DFT (PBEsol) run on CoPt3Ni2Cu6 [No. 25], -1.2% equibiaxial strain in (100) finished: longest Ni–neighbour distance in the first coordination sphere = 2.668 Å, relative change in the (100) interplanar spacing = 1.260 %